orthorhombic Cd6S4TeSe [C222]; PBE; average distance from Te to its 4 nearest neighbors: 2.804 Å
Mg2Cd2HgTeSe4 [C2]; r²SCAN; average distance from Te to its 4 nearest neighbors: 2.794 Å; average distance from Se to its 4 nearest neighbors: 2.638 Å